DFT results

a W monomer on a pseudomorphic Pt monolayer supported on W(110) was studied in RPBE (remark: the same calculation in r2SCAN+rVV10 missed its lab check on metal adatoms; the added element's arrangement is assumed), where its adsorption energy from the free atom (negative if bound) equals -4.489 eV. Within DFT-PBEsol, Sc-doped wurtzite AlN with Sc on 27.1% of cation sites ((0001) film, biaxial strain ε = -1%, one Al35Sc13N48 quasirandom cell, no domain walls) (remark: not checked against measurements) is found to have an elastic constant C11 of 317 GPa, an elastic constant C12 of 153 GPa, an elastic constant C13 of 131 GPa, an elastic constant C33 of 245 GPa and an elastic constant C44 of 90 GPa. Within RPBE, a single Pd adatom on bare WC(0001), ending in W (unreacted with the surface) (remark: the same calculation in r2SCAN+rVV10 missed its lab check) is found to have a binding energy against the free atom (positive if bound) of 3.79 eV. A La_{Al} center in α-Al2O3 (charge +2, spin 1, about C1 symmetry, nucleus: Al with 6 O at 1.84 to 1.98 Å, 1.88 Å from the atom with the most spin) was studied in DD-PBE0 on HSE06 geometries (remark: the isotropic part lacks core polarization), where its isotropic ²⁷Al hyperfine coupling a equals -6.96 MHz and its axial ²⁷Al hyperfine coupling b (A∥ = a + 2b) equals 0.39 MHz. Within ωB97X-D3(BJ), the transition state of the gas-phase reaction Ru(dmbd)(CO)2 + cyclo[NHSiH2NHSiH2] → RuH(cyclo[NSiH2NHSiH2])(dmbd)(CO)2 (singlet path; second reactant: a molecular model of a silazane ring of two Si; surface modeled: silicon nitride; dmbd: 2,3-dimethylbutadiene) is found to have a H-N distance (breaking bond) of 1.58 Å, a H-N Mayer bond order (breaking bond) of 0.19, a Ru-H distance (forming bond) of 1.59 Å, a Ru-H Mayer bond order (forming bond) of 0.65, a Ru-N distance (forming bond) of 2.13 Å and a Ru-N Mayer bond order (forming bond) of 0.48. the gas-phase EI fragmentation CrOBr2 + e⁻ → [CrOBr]⁺ + Br + 2e⁻ was studied in B2GP-PLYP-D3(BJ)//ωB97X-D3(BJ) (remark: not checked against measurements; spin-contaminated; a ground state's spin is unsure), where its thermochemical threshold energy at 0 K equals 12.45 eV. Within DFT (r2SCAN), an In atom (neighbours O at 2.13, 2.14, 2.14, 2.14, 2.21 and 2.33 Å; nearest metal Ga at 3.14 Å; 4.87 Å from the defect) at an O vacancy (charge +1; the missing O was bonded to 1 In and 2 Ga; nearest metals Ga at 1.7 Å, In at 1.9 Å, Ga at 2.3 Å, Ga at 3.2 Å and Ga at 3.4 Å) in non-crystalline In-Ga oxide of metal composition In:Ga = 1:5 (remark: not checked against measurements; a learned potential made the glass; this method's Ga and In couplings were 30 to 70% too small in two measured radicals; the isotropic part lacks core polarization; this form is never the stable one in HSE06) is found to have an isotropic ¹¹⁵In hyperfine coupling of 44.8 MHz, a principal ¹¹⁵In hyperfine value (smallest in size) of 42.9 MHz, a principal ¹¹⁵In hyperfine value (middle in size) of 43.2 MHz and a principal ¹¹⁵In hyperfine value (largest in size) of 48.4 MHz. Interstitial Ir in monoclinic HfO2 [P21/c] (net spin 0 μB at charge +3 and 1 μB at charge +2) was studied in HSE06 + one-dimensional multiphonon theory (remark: a lower electronic state was found; from an extrapolated curve; other routes probably dominate; such values missed their lab check badly, and real capture can be far faster), where its direct multiphonon capture cross-section at 300 K (electron capture at charge +3) equals 2.2e-20 cm², its direct multiphonon capture cross-section at 150 K (electron capture at charge +3) equals 1.2e-20 cm², its direct multiphonon capture cross-section at 450 K (electron capture at charge +3) equals 4.5e-20 cm², its direct multiphonon capture coefficient at 300 K (electron capture at charge +3) equals 2e-13 cm³/s and its activation energy of the capture cross-section near 300 K (electron capture at charge +3) equals 0.04 eV. An N atom (bonded to 2 C and Ti, and to Ga of the surface) of intact adsorbed Ti(NMe2)4 on amorphous InGaZnO4 with 6.9 OH per nm² (coverage 0.86 per nm²) was studied in PBEsol ΔSCF on r2SCAN+rVV10 geometries (remark: its lab check passed, but had no case like this; one small patch, and a learned potential made the glass; the surface is metastable, as it has a lower form), where its core-level N 1s binding energy (from the vacuum level of the adsorbate-free surface, calibrated to one measured line) equals 403.36 eV. Within r2SCAN+rVV10, an inhibitor layer of hexamethyldisilazane (bound by SiMe3(NHSiMe3) → Si2C6H18N* + ½ H2) on bare (100) face of TiN (1.78 nm² periodic slab, molecular surface concentration 0.6 nm⁻²) (remark: its electronic state is in doubt) is found to have a fraction of the surface covered by the molecules' van der Waals spheres of 0.29, a diameter of the widest opening of 9.3 Å and a mean height of the molecules' top atoms above the surface of 5.6 Å. Within r2SCAN+rVV10, a short-circuited SrVO3/PbZr0.5Ti0.5O3/SrVO3 (001) capacitor with a tetragonal P4mm film and VO2-terminated electrodes (17 cation planes thick, ending in PbO, ordered alloy, cubic perovskite SrVO3 strained to fit the film, abrupt single-domain model, at the interface that the polarization points toward) (remark: not checked against measurements) is found to have an areal density of contacts from the film's Pb to the electrode's V of 25.2 per nm², a shortest length of contacts from the film's Pb to the electrode's V of 3.28 Å, a mean length of contacts from the film's Pb to the electrode's V of 3.28 Å, an areal density of contacts from the film's Pb to the electrode's Sr of 6.3 per nm², a shortest length of contacts from the film's Pb to the electrode's Sr of 3.63 Å and a mean length of contacts from the film's Pb to the electrode's Sr of 3.63 Å. Within r2SCAN-D4//ωB97X-D3(BJ), the gas-phase protolysis RuCp2 + HI → RuCpI + CpH (remark: the same calculation in ωB97M-V missed its lab check on activation energies; the saddle lies below the separated products) is found to have an activation enthalpy at 298 K (from separated reactants, singlet path) of 99.8 kJ/mol. Within RPBE at r2SCAN's lattice, a Be_{Ga}-H_{i} pair in wurtzite GaN [P63mc] (q = 0, C3v) is found to have a bond length H-N (at the defect) of 1.016 Å, a distance H···N (to the nearest acceptor that the defect's H faces) of 2.457 Å and a mean distance from Be to 3 N neighbours (for the defect's Be) of 1.694 Å. gaseous Ir(O2CH)3 (name: tris(formato)iridium) was studied in ωB97M-V without VV10//ωB97X-D3(BJ), where its dipole moment equals 0.00 D. gaseous In(tBu)3 (name: tris(tert-butyl)indium) was studied in ωB97X-D3(BJ), where its zero-point energy equals 9.894 eV. Within DFT (r2SCAN), an N dangling bond (backed by two Si) near the interface of Si3N4 on Si(001) (1.6 Å into the amorphous Si3N4 from interface 2, total charge 0, reaction: N• + H2 → N-H + H) (remark: one path at one site in one model; the bonds that change differ from those named; the released atom ends up bonded, not free; a carrier stays in the bands, so the reacting atoms have another charge; only H's modes are counted; not checked against measurements) is found to have a zero-point correction to the forward barrier (with hydrogen) of -0.037 eV, a zero-point correction to the forward barrier (with deuterium) of -0.026 eV, a zero-point correction to the reverse barrier (with hydrogen) of -0.153 eV, a zero-point correction to the reverse barrier (with deuterium) of -0.109 eV, a zero-point correction to the reaction energy (with hydrogen) of 0.117 eV and a zero-point correction to the reaction energy (with deuterium) of 0.083 eV. the Be + Sb system (two neutral atoms in free space) (lowest-energy spin-unrestricted solution found) was studied in scalar-relativistic r2SCAN, where its net number of unpaired spins (0.4 Å apart) equals 1, its net number of unpaired spins (0.45 Å apart) equals 1, its net number of unpaired spins (0.5 Å apart) equals 1, its net number of unpaired spins (0.6 Å apart) equals 1, its net number of unpaired spins (0.7 Å apart) equals 1 and its net number of unpaired spins (0.8 Å apart) equals 1. Within one-shot HSE06 on r2SCAN+rVV10 orbitals and geometries, a β-Ga2O3(010) slab in vacuum (3 cation layers, bulk space group C2/m) (hkl relative to a 12.2 Å × 3.0 Å × 5.8 Å cell, unpassivated) (remark: not checked against measurements; the film left that phase as it relaxed, and what it became depends on the search) is found to have an excess energy per surface area (mean of both faces, relative to the crystal) of 0.917 J/m² and an energy relative to the bulk β (C2/m) phase of 659.7 meV per cation. Within RPBE//rev-vdW-DF2, CH3 transfer from adsorbed Si(CH3)(OC(CH3)(CHC(CH3)(O))) to the Ni(111) surface leaving adsorbed SiOC(CH3)(CHC(CH3)(O)) (remark: not checked against measurements) is found to have a reaction energy (each species adsorbed separately) of 0.85 eV. AlN (wurtzite) ((0001) thin film, +1% epitaxial strain, lowest unconstrained path found for ferroelectric switching of 48 f.u.) was studied in DFT (LDA) (remark: not checked against measurements), where its switching barrier equals 92.5 meV per formula unit. the gas-phase ion-pair formation e⁻ + InCl3(NHMe2) → InCl2(NHMe2)⁺ + Cl⁻ + e⁻ was studied in r2SCAN-D4//ωB97X-D3(BJ) (remark: not checked against measurements), where its thermochemical threshold energy at 0 K equals 7.28 eV. IrCl adsorbed on Al/Ir-terminated IrAl(110) was studied in rev-vdW-DF2, where its net Bader charge on the adsorbate equals -1.20 e, its work function change on adsorption (one adsorbate per 1.02 nm²) equals 0.42 eV and its highest harmonic wavenumber of the adsorbate equals 380 cm-1. Within scalar-relativistic LDA, the S + Ca system (two neutral atoms in free space) (head-on impact, CM-frame energies, lowest electronic state obtained) (remark: not checked against measurements) is found to have a distance of closest approach (at 1000 eV) of 0.4481 Å and a distance of closest approach (at 3000 eV) of 0.2902 Å. Within r2SCAN+rVV10, a free-standing (-111) slab of monoclinic (P21/c) Hf0.5Zr0.5O2 with 5 cation layers (Hf and Zr on alternate atomic planes, top and bottom surfaces each with 2 O exchanged for 2 NH per 44 Å² cell) (remark: not checked against measurements) is found to have a mean cation Bader charge in cation layer 1 (counted from the surface, mean of both faces) of 2.59 e, a mean cation Bader charge in cation layer 2 (counted from the surface, mean of both faces) of 2.66 e and a mean cation Bader charge in cation layer 3 (counted from the surface, mean of both faces) of 2.66 e. adsorbed WOCl4 on clean anatase-TiO2(101) (coverage 0.86 per nm², reacted: split into WOCl3 (on O and Ti) and Cl (on Ti), 1 W-Cl bond opened) was studied in ωB97M-V//r2SCAN+rVV10 (remark: not checked against measurements; other products may be lower), where its reactive adsorption energy from the gas (negative if exothermic) equals -1.86 eV. Within HSE06 on r2SCAN geometries, an O atom (bonded to 2 In and 1 Zn; 3.15 Å from the defect) at an O vacancy holding two H (charge 0; as two H on metals; the missing O was bonded to 4 In; nearest metals In at 2.1 Å, In at 2.2 Å, In at 2.6 Å, In at 2.6 Å and In at 3.3 Å) in non-crystalline In–Ga–Zn oxide with [In]:[Ga]:[Zn] = 4:2:3 (remark: such values missed their lab check; a learned potential made the glass) is found to have a quadrupole coupling C_Q of ¹⁷O of 5.05 MHz. Mo(C6H6)2 adsorbed on a full inhibitor layer of acetic acid (bound by AcOH + OH* → C2H3O2* + H2O; 3.4 per nm²) on amorphous SiO2 with 4.1 OH per 100 Å² of surface (10 Pa gas pressure, 1.45 nm² cell) was studied in transition-state theory on rev-vdW-DF2//r2SCAN+rVV10 (remark: not checked against measurements; a structure isn't fully relaxed; one patch of a glass that a learned potential made; the slab has a lower form; with estimated vibrations), where its log10 of the equilibrium fractional coverage by the intact molecule, ignoring reactions (250 °C) equals -7.3. A Ti atom (bonded to 5 N at 2.00 to 2.19 Å and 1 F at 2.21 Å; bonded to the added F; in the electrode's outer plane) at F on O's site (2.0 Å into the monoclinic HfO2(010) from the electrode's outer plane) in a stack of O-enriched TiN(001)/monoclinic HfO2(010)/TiN(001) heterostructure (O excess of 3.7 nm⁻²) was studied in PBEsol ΔSCF on r2SCAN geometries (remark: atoms' shifts narrowly missed their lab check; one small model of the interface), where its core-level Ti 2p3/2 binding energy (from the Fermi level, calibrated to one measured line) equals 455.69 eV, its core-level Ti 2p binding-energy shift (relative to the mean line inside the electrode without the defect) equals 0.26 eV, its initial-state part of the Ti 2p shift (relative to the mean line inside the electrode without the defect) equals 0.26 eV and its final-state (screening) part of the Ti 2p shift (relative to the mean line inside the electrode without the defect) equals 0.00 eV. RuO4 on clean Cu2O(111) (not dissociated, surface concentration 0.81E14 cm-2) was studied in r2SCAN+rVV10 (remark: partly dissociated, with a bond stretched by over 18%; a bond of the surface opens), where its shortest bond from adsorbate O to surface Cu equals 1.84 Å, its shortest bond from adsorbate Ru to surface O equals 2.16 Å and its largest change in Ru-O bond length on adsorption equals 0.317 Å. gaseous GeCl3(acac)⁻ (doublet, anion of: (acetylacetonato)trichlorogermane) was studied in ωB97X-D3(BJ), where its shortest Ge-Cl distance (center to ligand) equals 2.198 Å, its longest Ge-Cl distance (center to ligand) equals 2.266 Å, its shortest Ge-O distance (center to ligand) equals 1.808 Å, its longest Ge-O distance (center to ligand) equals 1.859 Å, its smallest Cl-Ge-Cl angle equals 90 degrees and its largest Cl-Ge-Cl angle equals 120 degrees. Within r2SCAN + a Boltzmann size-effect model, orthorhombic CuNi2Ti [Pmmn] (top-surface normal (001), J in the surface plane, J ⊥ [100], single crystal, p = 0, b > a setting) (remark: not checked against measurements; its bulk resistivity comes from a calculation that missed its lab check) is found to have a thin-film resistivity at 295 K (5 nm thick) of 19.3 μΩ cm, a thin-film resistivity at 295 K (10 nm thick) of 15.9 μΩ cm and a thin-film resistivity at 295 K (20 nm thick) of 14.1 μΩ cm. δ-AuSn ((11-20)-oriented single crystal, current in the (11-20) plane at 90° to [0001], completely diffuse boundary scattering at the surfaces) was studied in r2SCAN + a Boltzmann size-effect model (remark: not checked against measurements; its bulk resistivity comes from a calculation that missed its lab check), where its thin-film resistivity at 295 K (5 nm thick) equals 21.8 μΩ cm, its thin-film resistivity at 295 K (10 nm thick) equals 16.4 μΩ cm and its thin-film resistivity at 295 K (20 nm thick) equals 13.5 μΩ cm.